First-principles data

1. quartz (silica) (#154), As(Si)–B(Si) pair, charge +1, spin 1/2, about C1 symmetry, nucleus: O with 1 B at 1.49 Å and 1 Si at 1.70 Å, with the most spin: PBEsol on HSE06 geometries (remark: HSE06, which gave the structure, may spread the hole too far) a_iso(¹⁷O) -21.9 MHz, uniaxial hyperfine constant b of the oxygen-17 nucleus (A∥ = a + 2b) -68.2 MHz, e²qQ/h for ¹⁷O 7.09 MHz, atomic spin population (Voronoi partitioning) 0.432 electrons